compound; case; functional; remark; result
bare (110)-oriented tantalum surface; "Si atom (in SiH3; bonded to 3 H, and to 3 Ta of the surface; one of 2 alike) of the adsorbed product of the step Si2H6 → SiH3* + SiH3*, adsorption density 0.81 nm⁻²"; PBEsol ΔSCF on r²SCAN+rVV10 geometries; "not checked against measurements; the product may have lower forms"; Si 2p3/2 CLS (reference: Si bonded to 3 H and Si in Si2H6 gas, adsorbate-free surface WF added) -2.19 eV
a-HfO2 with OH coverage of 6.7 nm⁻²; Si atom (bonded to C and 3 Cl, and to O of the surface) of intact adsorbed SiMeCl3, adsorption density 0.84 nm⁻²; r²SCAN ΔSCF on r²SCAN+rVV10 geometries; "not checked against measurements; one small patch, and a learned potential made the glass; at best metastable, as a reacted form is lower; a bond of the surface opens"; "core-level Si 2p3/2 binding-energy shift (relative to Si bonded to C and 3 Cl in gaseous SiMeCl3) -1.96 eV; initial-state part of the Si 2p3/2 shift (relative to Si bonded to C and 3 Cl in gaseous SiMeCl3) -0.75 eV; final-state (screening) part of the Si 2p3/2 shift (relative to Si bonded to C and 3 Cl in gaseous SiMeCl3) -1.21 eV"
α-cristobalite SiO2(101) slab terminated by 2.4 Me3SiO and 2.4 OH groups per nm² of surface; "Si atom (in a molecule with no bond to the surface; bonded to 3 O and C) of intact adsorbed (3-aminopropyl)triethoxysilane, adsorption density 0.61 nm⁻²"; PBEsol ΔSCF on r²SCAN+rVV10 geometries; "not checked against measurements; one of several forms of this termination"; core-level Si 2p3/2 binding-energy shift (relative to Si bonded to 3 O and C in gaseous APTES) -0.38 eV